{"formula": "Cs2CaCdF6", "sg": "Fm-3m", "xc": "HSE06", "theoretical energy band gap [eV]": 7.50}
{"formula": "CsLiSi2Te3", "sg": "R3c", "xc": "r2SCAN", "theoretical energy band gap [eV]": 1.76}
{"formula": "MgZnSb4", "sg": "P21/c", "xc": "r2SCAN+rVV10", "theoretical energy band gap [eV]": 0.44}
{"formula": "Sc5Hf2N7", "sg": "C2/m", "xc": "r2SCAN", "theoretical energy band gap [eV]": 0.00}